First-principles data

Compound; Symmetry; Theory; Theoretical bandgap [eV]
Zn2C2P3N; Cc; HSE06; 1.7